First-principles data

| Crystal | Case | Theory | Remark | Result |
|---|---|---|---|---|
| Si₃₂P₄O₇₄ model of phosphosilicate glass with one phosphorus atom per eight silicon atoms | reaction P=O + HF → P(F)-OH of one molecule with one P=O bond, for the bond with the lowest-energy transition state found | rev-vdW-DF2 on r2SCAN+rVV10 geometries | barely checked against measurements; the glass is a bond-switching model; probably about 0.2 eV too low, to judge by coupled cluster on molecules | activation barrier (from the molecule's lowest state beside the bond) 0.50 eV |
| clean (100) surface of TiN | reaction [C4H9S]* + WF6 → F* + [C4H9S]WF5 at a full inhibitor layer of butanethiol (bound by BuSH → C4H9S* + ½ H2; 5.6 per nm²), supercell area of 1.78 nm² | rev-vdW-DF2//r2SCAN+rVV10 | not checked against measurements; from a constrained structure, not a true saddle; its electronic state is in doubt; the constraint may raise the top; the reference layer relaxed to a lower form; the top may be a constrained point on the way into the layer | activation barrier (from the adsorbed state) 2.01 eV |